Calculated properties

crystal	case	functional	remark	Arrhenius activation energy of desorption of the gaseous product (250 °C) [eV]	log10 of the rate constant of desorption of the gaseous product in s⁻¹ (250 °C)
model SiOCH: methylated a-SiO₂, 2.8 Si-CH₃ nm⁻², 1.4 OH nm⁻²	reaction O-H* + PCl3 → O-PCl2* + HCl, surface cell area 1.45 nm², p = 10 Pa	transition-state theory on HSE06-D3(BJ)//r2SCAN+rVV10	not checked against measurements; one patch of a glass that a learned potential made; the slab may have a lower form	0.22	11.9
a-Al₂O₃ with an OH site density of 7.2 sites/nm²	reaction O-H* + SiPh(OMe)3 → O-SiPh(OMe)2* + MeOH (SiPh(OMe)3 = trimethoxy(phenyl)silane), surface cell area 2.22 nm², p = 10 Pa	transition-state theory on optB88-vdW//r2SCAN+rVV10	not checked against measurements; one patch of a glass that a learned potential made; the slab has a lower form; with estimated vibrations	0.74	9.4
a-HfO₂ with an OH site density of 6.7 sites/nm²	reaction [C2H3O2]* + Ru(tmm)(CO)3 → [C2H3O2]Ru(tmm)(CO)2* + CO (Ru(tmm)(CO)3 = tricarbonyl(trimethylenemethane)ruthenium) at a full inhibitor layer of acetic acid (bound by AcOH + OH* → C2H3O2* + H2O; 6.7 per nm²), surface cell area 1.19 nm², p = 10 Pa	transition-state theory on rev-vdW-DF2//r2SCAN+rVV10	not checked against measurements; one patch of a glass that a learned potential made; with estimated vibrations	0.17	12.2
amorphous Si₃N₄ with surface densities of 4.3 NH₂ and 4.3 NH per nm²	reaction N-H* + WOCl4 → N-WOCl3* + HCl, surface cell area 1.16 nm², p = 10 Pa	transition-state theory on optB88-vdW//r2SCAN+rVV10	not checked against measurements; its edge-sharing tetrahedra may be unusually reactive; one patch of a glass that a learned potential made; the slab has a lower form	0.25	12.2